Simulation summary

Within DFT (r2SCAN), Li2AgPS4 (Pmn21) is found to have a mean Bader basin volume (Li) of 3.6 Å³, a mean Bader basin volume (Ag) of 22.6 Å³, a mean Bader basin volume (P) of 10.4 Å³ and a mean Bader basin volume (S) of 30.1 Å³.

Within r2SCAN+rVV10, VTe2 (P-6m2) is found to have a mean Bader charge (V) of 1.12 e and a mean Bader charge (Te) of -0.56 e.

Mg6PtSn2 (Immm) was studied in DFT (r2SCAN), where its absorption of a small sphere in water (400 to 700 nm) equals 18 μm²/μm³ and its absorption of a small sphere in water (700 to 1350 nm) equals 6.6 μm²/μm³.

Within r2SCAN+rVV10, Mg3In2S6 (R3) is found to have a volume of 24.4 Å³ per atom.

Within DFT (r2SCAN), Ba2PdPtAu6 (C2/m) is found to have a volume of 24.4 Å³ per atom.

Within r2SCAN+rVV10, VN3S2Br2 (P-1) is found to have a distance to the next valence band of 0.22 eV.

Within DFT (r2SCAN), MgTi2MnRh2Al2 (P-4m2) is found to have an elastic constant (C11) of 261 GPa, an elastic constant (C12) of 45.1 GPa, an elastic constant (C13) of 120 GPa, an elastic constant (C33) of 190 GPa, an elastic constant (C44) of 105 GPa and an elastic constant (C66) of 27.1 GPa.

SrYPt4Si4 (P4mm) was studied in DFT (r2SCAN), where its width of hyperbolic range equals 0.00 eV and its mean interband ε2 from 800 to 2500 nm equals 36.

CsPbAlSe3 (Cmcm) was studied in r2SCAN+rVV10, where its mean Bader basin volume (Cs) equals 39.5 Å³, its mean Bader basin volume (Pb) equals 25.4 Å³, its mean Bader basin volume (Al) equals 6.8 Å³ and its mean Bader basin volume (Se) equals 41.1 Å³.

Sr3MnSi2O8 (P-3m1) was studied in r2SCAN+U, where its mean Bader basin volume (Sr) equals 16.5 Å³, its mean Bader basin volume (Mn) equals 9.2 Å³, its mean Bader basin volume (Si) equals 2.8 Å³ and its mean Bader basin volume (O) equals 15.0 Å³.

Within DFT (r2SCAN), LaAgZn2 (Cmcm) is found to have a states at the Fermi level per eV per atom of its element (La 5d) of 1.25, a states at the Fermi level per eV per atom of its element (La 4f) of 0.13, a states at the Fermi level per eV per atom of its element (Ag 4d) of 0.048 and a states at the Fermi level per eV per atom of its element (Zn 3d) of 0.010.

LaOTeS2 (P4/nmm) was studied in hybrid DFT (HSE06), where its computed band gap equals 0.00 eV.

Ti4Ir2Pd3 (C2/m) was studied in DFT (r2SCAN), where its plasma frequency equals 2.73 eV, its rms Fermi velocity equals 2.31 ×10⁵ m/s, its resistivity times mean free path equals 17.3 ×10⁻¹⁶ Ω m², its lowest plasma frequency equals 2.40 eV, its highest plasma frequency equals 3.14 eV and its resistivity times mean free path along best axis equals 13.5 ×10⁻¹⁶ Ω m².

Ti4TaRh5 (P4/mmm) was studied in DFT (r2SCAN), where its shear modulus equals 69.1 GPa, its Young's modulus equals 187 GPa, its Poisson ratio equals 0.35, its density equals 9.88 g/cm³, its hydrostatic bulk modulus equals 212 GPa and its universal anisotropy index equals 0.28.

GaGeMoO6 (P42nm) was studied in r2SCAN+U, where its energy of formation equals -2.00 eV per atom.

Within DFT (r2SCAN), the 121Sb Mössbauer spectrum of PtSbP (P213) is found to have an isomer shift against InSb (Sb) of -0.18 mm/s, a quadrupole coupling (Sb) of -4.77 mm/s, a field gradient Vzz (Sb) of 10.9 ×10²¹ V/m² and a field gradient's asymmetry (Sb) of 0.00.

Within DFT (r2SCAN), Fe3Ir5 (Cmmm) is found to have a bulk modulus of 276 GPa.

Within r2SCAN+rVV10, RbNaHg2Sb2 (P-3m1) is found to have a volume of 31.2 Å³ per atom.

Within DFT (r2SCAN), Y2Ru5ZnB2 (P4/mbm) is found to have a unscreened plasma energy of free electrons of 3.72 eV, a least unscreened plasma energy over polarisations of 2.54 eV, a lowest plasmon of 13.46 eV, a plasmonic quality −ε1/ε2 at 633 nm of 0.31, a sunlight absorbed by an opaque piece of 40 % and a daylight through a 10 nm film of 32 %.

Na2Mo2O7 (Cmce) was studied in DFT (r2SCAN), where its electrons per atom (filled shells, Mo 4d) equals 3.4, its band centre from the valence band top (filled shells, Mo 4d) equals -3.48 eV, its electrons per atom (filled shells, O 2p) equals 4.8 and its band centre from the valence band top (filled shells, O 2p) equals -1.75 eV.

TaCu4Zn5 (P4/mmm) was studied in DFT (r2SCAN), where its states at Fermi level with spin-orbit coupling equals 0.26 per eV per atom and its cohesive energy with spin-orbit coupling equals 3.14 eV/atom.

In2Sn (R-3m) was studied in DFT (r2SCAN), where its states at the Fermi level equals 0.39 per eV per atom.

La4Pd3Te8 (P-4m2) was studied in r2SCAN+rVV10, where its states at the Fermi level per eV per atom of its element (La 5d) equals 0.069, its states at the Fermi level per eV per atom of its element (La 4f) equals 0.040, its states at the Fermi level per eV per atom of its element (Pd 4d) equals 0.032, its states at the Fermi level per eV per atom of its element (Te 5s) equals 0.008 and its states at the Fermi level per eV per atom of its element (Te 5p) equals 0.18.

Sr2AcPaP4 (P2/m) was studied in r2SCAN+rVV10, where its volume equals 27.9 Å³ per atom.

Tl2CdTiO4 (Pmn2_1) was studied in r2SCAN+rVV10, where its computed least direct gap with spin-orbit coupling equals 1.88 eV.

Within DFT (r2SCAN), SrPdSn6 (Amm2) is found to have a permittivity at 633 nm (ε1) of -16 and a permittivity at 633 nm (ε2) of 27.

TlBa5I5 (C2/m) was studied in r2SCAN+rVV10, where its states at the Fermi level equals 0.21 per eV per atom.

Within DFT (r2SCAN), Rb2SmTbO4 (P2/m) is found to have an energy of formation of -2.90 eV per atom.

BaRh2Ge4S6 (Pbca) was studied in DFT (r2SCAN), where its hole mass (along a) equals 0.38 m_e, its hole mass (along c) equals 0.55 m_e and its hole mass (along b) equals 41 m_e.

Within r2SCAN+rVV10, In2Se (P-3m1) is found to have a reflectance (450 nm) of 60 %, a reflectance (550 nm) of 62 %, a reflectance (633 nm) of 53 % and a reflectance (650 nm) of 52 %.

MnAg3Zn4 (P4/mmm) was studied in DFT (r2SCAN), where its elastic constant (C11) equals 153 GPa, its elastic constant (C12) equals 62.0 GPa, its elastic constant (C13) equals 98.5 GPa, its elastic constant (C33) equals 109 GPa, its elastic constant (C44) equals 63.2 GPa and its elastic constant (C66) equals 32.7 GPa.

CsTaCl6 (C2/c) was studied in r2SCAN+rVV10, where its nearest neighbours (Ta–Cl) equals 2.36 Å and its nearest neighbours (Cs–Cl) equals 3.56 Å.